PBEsol (partly with r2SCAN force constants) + T-matrix gives Ta on Si's site in 3C-SiC (F-43m) (charge +1) (remark: not checked against measurements; the defect's scattering is probably a little low; a weak resonance can come from the cell's size; from a small supercell, whose images affect the defect strongly) a frequency of resonant phonon scattering of 3.7 THz.